| Crystal | Space group | Method | Result |
|---|---|---|---|
| EuCrTeO6 | P-31c | r²SCAN | saturation magnetisation μ_0M_s 0.91 T |
| Ca<sub>2</sub>Au<sub>5</sub>Al<sub>2</sub> | No. 123 | r²SCAN | EFG tensor eigenvalue V<sub>zz</sub> for Al 0.23 ×10²¹ V/m²; (V<sub>xx</sub> − V<sub>yy</sub>)/V<sub>zz</sub> at the Al site 0.00; unsigned quadrupole coupling constant (QCC) of Al 0.824 MHz; highest nuclear quadrupole resonance frequency of aluminum 0.247 MHz |
| Sr<sub>3</sub>Au<sub>4</sub>Al<sub>4</sub> | No. 217 | r²SCAN | reflection dip wavelength λ<sub>dip</sub> 490 nm; R<sub>min</sub> at the reflectivity dip 52 % |
| SrCaCu2O4 | I4/mmm | r²SCAN | band-gap shift per unit pressure -0.4 meV/GPa; computed band gap volume deformation potential 0.04 eV; computed direct band gap deformation potential ∂E<sub>g</sub>,dir/∂ln V -0.81 eV; logarithmic volume derivative of the magnetic moment 0.21; bulk modulus B 122 GPa |
| La2Pd2GeP | P-6m2 | r²SCAN | small-sphere absorption in water over the 400–700 nm range 17 μm²/μm³; small-sphere absorption in water over the 700–1350 nm range 7.3 μm²/μm³ |
| Al<sub>2</sub>VS<sub>4</sub> | No. 12 | HSE06 | computed energy gap 2.69 eV |
| Sc4Rh2Pt | R-3m | r²SCAN | N(E<sub>F</sub>) including spin-orbit coupling 0.54 per eV per atom; E<sub>coh</sub> with spin-orbit coupling 5.51 eV/atom |
| Hf<sub>3</sub>Mn<sub>2</sub>Al | No. 123 | r²SCAN | formation energy per atom -0.15 eV/atom |
| Sr<sub>3</sub>Cu<sub>2</sub>O<sub>4</sub>F<sub>2</sub> | No. 139 | r2SCAN+U | mean Bader charge on strontium atoms 1.62 e; mean Bader charge on copper atoms 1.06 e; mean Bader charge on oxygen atoms -1.31 e; mean Bader charge on fluorine atoms -0.88 e |
| La<sub>3</sub>MgN | No. 65 | r2SCAN+rVV10 | absorptive part of the interband relative permittivity at 3 eV 6.2; absorptive part of the interband relative permittivity at 5 eV 4.6 |
| BaSrCa<sub>2</sub>In<sub>2</sub> | No. 164 | r²SCAN | average atomic basin volume of barium from Bader analysis 34.7 Å^3; average atomic basin volume of strontium from Bader analysis 24.3 Å^3; average atomic basin volume of calcium from Bader analysis 19.0 Å^3; average atomic basin volume of indium from Bader analysis 63.1 Å^3 |
| La2FeCuC | P4/mmm | r²SCAN | La 5d projected DOS at the Fermi level (states/eV per La atom) 0.78; La 4f projected DOS at the Fermi level (states/eV per La atom) 0.071; Fe 3d projected DOS at the Fermi level (states/eV per Fe atom) 0.50; Cu 3d projected DOS at the Fermi level (states/eV per Cu atom) 0.11; C 2p projected DOS at the Fermi level (states/eV per C atom) 0.087 |
| Co<sub>4</sub>ZnGe<sub>6</sub> | No. 121 | r²SCAN | worst-axis ρ<sub>0λ</sub> 63.3 ×10⁻¹⁶ Ω m² |
| Cs<sub>2</sub>BaCu<sub>3</sub>F<sub>12</sub> | No. 12 | r²SCAN | average atomic basin volume of cesium from Bader analysis 35.1 Å^3; average atomic basin volume of barium from Bader analysis 23.3 Å^3; average atomic basin volume of copper from Bader analysis 7.4 Å^3; average atomic basin volume of fluorine from Bader analysis 14.4 Å^3 |
| ScInTe<sub>3</sub> | No. 36 | r2SCAN+rVV10 | band-gap shift per unit pressure -106 meV/GPa; computed band gap volume deformation potential 2.64 eV; computed direct band gap deformation potential ∂E<sub>g</sub>,dir/∂ln V 2.44 eV; bulk modulus B 25.0 GPa |
| NaLiWF<sub>6</sub> | No. 15 | r2SCAN+U shifted to the HSE06 gap | static refractive index n(0) 1.51; electronic part of the relative permittivity (ε<sub>el</sub>) 2.29; refractive index at 589 nm 1.53; double refraction at long wavelengths 0.030; birefringence at 589 nm 0.034; direct-transition absorption onset at α = 1 × 10⁴ cm⁻¹ 5.80 eV |
| Ba<sub>2</sub>Mn<sub>2</sub>PO<sub>3</sub>F<sub>7</sub> | No. 14 | r2SCAN+U shifted to the HSE06 gap | refractive index along the b axis at 589 nm 1.56; n(589 nm, E ⊥ ab) 1.57; refractive index for 589 nm light polarised parallel to the a-axis 1.58 |
| Y<sub>4</sub>Rh<sub>3</sub> | No. 166 | r²SCAN | density of states at the Fermi level 0.46 per eV per atom |
| C12H14CaN2O8 | C2/m | r2SCAN+rVV10 | mean Bader charge on calcium atoms 1.68 e; mean Bader charge on carbon atoms 0.59 e; mean Bader charge on oxygen atoms -1.28 e; mean Bader charge on nitrogen atoms -1.33 e; mean Bader charge on hydrogen atoms 0.29 e |
| MgNb<sub>4</sub>Rh<sub>5</sub> | No. 123 | r²SCAN | distance between the nearest magnesium and rhodium atoms 2.71 Å; distance between the nearest niobium and rhodium atoms 2.72 Å |
| KMg<sub>6</sub>(P<sub>3</sub>O<sub>10</sub>)(P<sub>2</sub>O<sub>7</sub>)<sub>2</sub> | No. 11 | r²SCAN | EFG tensor eigenvalue V<sub>zz</sub> for K -1.62 ×10²¹ V/m²; (V<sub>xx</sub> − V<sub>yy</sub>)/V<sub>zz</sub> at the K site 0.20; unsigned quadrupole coupling constant (QCC) of K 2.35 MHz; highest nuclear quadrupole resonance frequency of potassium 1.19 MHz |
| Ba<sub>4</sub>YCo<sub>3</sub>O<sub>12</sub> | No. 8 | r2SCAN+U | saturation magnetisation μ_0M_s 0.17 T |
| YbPtIn2 | Cmcm | r²SCAN | absorptive part of the interband relative permittivity at 3 eV 14; absorptive part of the interband relative permittivity at 5 eV 5.0 |
| Ag<sub>3</sub>NbTe<sub>2</sub>S<sub>2</sub> | No. 35 | r2SCAN+rVV10 shifted to the HSE06 gap | refractive index for 589 nm light polarised parallel to the a-axis 3.34; refractive index along the b axis at 589 nm 2.91; c-axis refractive index at 589 nm 2.95 |
| C13H14N2O5S | P-1 | r2SCAN+rVV10 | energy offset between the first and second valence bands 0.07 eV |
| Ba3Fe2IrO9 | P63mc | HSE06 | maximum absolute local magnetic moment on Fe (atomic-sphere integration) 3.90 μB; maximum absolute local magnetic moment on Ir (atomic-sphere integration) 1.22 μB; maximum absolute local magnetic moment on O (atomic-sphere integration) 0.27 μB |
| Sr<sub>4</sub>MnFe<sub>3</sub>O<sub>12</sub> | No. 229 | r2SCAN+U | formation energy per atom -2.30 eV/atom |
| CaAgSb | No. 216 | r2SCAN+rVV10 | formation energy per atom -0.74 eV/atom |
| CaCrTi(PO4)3 | R3c | r2SCAN+U | band-gap shift per unit pressure -1.8 meV/GPa; computed band gap volume deformation potential 0.25 eV; computed direct band gap deformation potential ∂E<sub>g</sub>,dir/∂ln V 0.00 eV; logarithmic volume derivative of the magnetic moment 0.08; bulk modulus B 140 GPa |
| Li5V7O12 | P1 | r2SCAN+U | average atomic basin volume of lithium from Bader analysis 2.8 Å^3; average atomic basin volume of vanadium from Bader analysis 8.1 Å^3; average atomic basin volume of oxygen from Bader analysis 12.0 Å^3 |
| Ti<sub>2</sub>ON<sub>2</sub> | No. 1 | r²SCAN | effective mass of electrons at an angle of 10° to the normal of the ab plane 0.87 m0; m<sub>e</sub>* at 17° from b 0.97 m0; electron effective mass m<sub>e</sub>* at 5° from a 1.1 m0 |
| Li<sub>2</sub>Co<sub>3</sub>O<sub>6</sub> | No. 9 | r2SCAN+U | hole effective mass at 15° from the a axis 5.4 m0; effective mass of holes at 15° to the ab-plane normal 14 m0; hole effective mass along [010] 16 m0 |